First-principles data

Q: What does rev-vdW-DF2 give for Ir(CH2CHCH2)(CO)3* dissociation into Ir(CO)3* and CH2CHCH2* on H-precovered Ir(211) (5.5 H/nm²) (slab area 1.82 × 10⁻¹⁴ cm² per cell) (remark: the barrier may be far too high, as the path may not begin at the reactant's lowest pose)?
A: The length of the breaking Ir-C bond in the transition state is 2.59 Å, the transition-state imaginary-mode wavenumber with immobile slab atoms, sign dropped is 132 cm^-1, the net QTAIM charge on the adsorbate in the transition state is -0.38 e and the ZPE correction to the forward barrier is -0.03 eV.